Calculated properties

| Formula | Symmetry | System | Functional | Remark | Result |
|---|---|---|---|---|---|
| Ba8IrO2 | P-1 | - | TASK | - | electronic DOS in a window of about ±0.4 eV centered on the Fermi energy 0.718 states/eV per atom |
| intermetallic Au2ZnAl2(010) surface | #59 | 8.7 Å film | r²SCAN+D3(BJ) | - | electronic DOS in a window of about ±0.2 eV centered on the Fermi energy 0.350 states/eV per atom |
| Si-III | - | - | GFN1-xTB (tight binding) | - | calculated HOMO-LUMO gap 0.000 eV |
| intermetallic HfZrIrNi | #216 | - | r²SCAN | - | cell volume per atom 17 Å3/atom |
| intermetallic Ti4Fe3Pd | #123 | neutral missing Fe atom (site 3 of 3), 32-atom cell, from the pure elements | GGA-PBEsol | - | formation energy E_f 1.3 eV |
| ScRh2Si2 | I4/mmm | (100) surface, 3.9 Å film | GGA-PBEsol | - | surface energy per unit area 2.1 J/m2 |
| RhPoBr | - | neutral Rh vacancy in a sheet, 36-atom cell | LDA | - | cell spin magnetic moment 0.999 μ_B; maximum site-projected spin moment 0.382 μ_B |
| TaSnS2Se2 | #164 | Sb on the S site, 1 in 8 | r²SCAN+D3(BJ) | - | a 3.594 Å; c 12.34 Å; average distance from the dopant site to its 3 nearest neighbors 2.842 Å; ΔV_atom/V_atom 2.545 % |
| TiMo2TaSi4 (titanium molybdenum tantalum silicide) | #25 | vanadium on the Mo site (next to 2 Mo, 6 Si and 4 Ta), 1 in 8 | rev-vdW-DF2 | - | electronic DOS in a window of about ±0.4 eV centered on the Fermi energy 0.504 states/eV per atom |
| Zr8NO2 | - | (10-10) film, about 12 Å thick (on the ordered crystal's own axes) | r²SCAN | - | vacuum work function 3.1 eV |
| intermetallic VNi | #62 | Ta on the vanadium site (10-fold site), 1 in 16 | OFR2 | doubtful: it includes the strain energy of another functional's geometry | energy of substitution 0.0 eV |
| Al3B3As4Sb2 | #156 | P on the As site (site 2 of 4), 1 in 12 | SG4 | - | energy of substitution 0.0 eV |
| CsMgInAs2 | C2/m | (010) surface, 4.4 Å film | AM05 | - | calculated energy gap 1.3 eV |
| intermetallic V4MoAl | #123 | - | rMS-RPBEl | - | electronic DOS in a window of about ±0.4 eV centered on the Fermi energy 0.955 states/eV per atom |
| CsRbNa2S2 | P4mm | Li substituting for Na, 1 in 8 | HSE06 | - | energy of substitution -0.2 eV |
| NiCN2 | Cmcm | O substituting for N, 1 in 16 | HSE06 | doubtful | calculated largest energy gap near the Fermi level 0.870 eV |
| intermetallic Ag4Al2Ga | #6 | - | r²SCAN | - | electronic DOS in a window of about ±0.4 eV centered on the Fermi energy 0.271 states/eV per atom; formation energy referenced to the R3m phases of Ag4Al3 and Ag4Ga3 2.089 meV atom⁻¹ |
| TiCoGe (titanium cobalt germanide) | #36 | - | GGA-PBEsol | - | cell volume per atom 14 Å3/atom |
| WRu2Al | Fm-3m | - | PET-MAD-S 1.6 (machine-learned potential) | - | Voigt–Reuss–Hill shear modulus 83.10 GPa; Hill Young's modulus E_H 221.9 GPa; elastic stiffness c11 311.4 GPa; elastic stiffness c12 180.5 GPa; elastic stiffness c44 97.49 GPa; Poisson's ratio ν_H in the Hill approximation 0.335 |
| RbAlS2 (rubidium aluminum sulfide) | #15 | - | WC | - | strong optical absorption onset E_onset at 10 μm⁻¹ 4.358 eV; R(589 nm) 12.26 %; optical constant n at 589 nm 2.077; 589 nm extinction coefficient 0.000; optical constant n at 193 nm 2.457; 193 nm extinction coefficient 1.451 |
| NbPt3Al2 | P4/mmm | (110) surface, 8.0 Å film | r²SCAN+SOC | - | vacuum work function 4.7 eV |
| SnPo(110) surface | #216 | 5.1 Å film | r²SCAN | - | valence band maximum below the vacuum level 4.8 eV |
| Sc3Au2Cu | P4/mmm | (101) surface, 12.6 Å film | GGA-PBEsol | - | vacuum work function 3.5 eV |
| Al3GaPAs2Sb | #1 | - | GFN1-xTB (tight binding) | - | cell volume per atom 23 Å3/atom |
| ScCoGe (scandium cobalt germanide) | #189 | - | GGA-PBEsol | - | formation energy per atom -0.7 eV atom⁻¹ |
| Ta2V3Ni | R-3m | - | BEEF-vdW | - | electronic DOS in a window of about ±0.4 eV centered on the Fermi energy 1.137 states/eV per atom |
| CsBr (cesium bromide) | #194 | (11-20)-oriented surface, 12.4 Å film | HSE06 | - | surface energy per unit area 0.2 J/m2 |
| CaCuF5 (calcium copper fluoride) | #15 | Y on the Ca site, 1 in 4 | Hartree-Fock | not the ground state | cell spin magnetic moment 7 μ_B; maximum site-projected spin moment 1.777 μ_B |
| SrZnIn2Sn | I4mm | (100) surface, 7.1 Å film | GGA-PBEsol | - | surface energy per unit area 0.6 J/m2 |
| BaCaIrGa | R3m | (11-20) surface, 4.3 Å film | PET-OMat-S (machine-learned potential) | - | surface energy per unit area 0.5 J/m2 |
| intermetallic Fe2PtNi(10-10) surface | #166 | 5.3 Å film | PET-OMat-S (machine-learned potential) | - | surface energy per unit area 2.1 J/m2 |
| Ca3Y3AgS8 | R-3m | neutral Ca vacancy, 30-atom cell, from the pure elements | HSE06 | - | formation energy E_f 4.7 eV |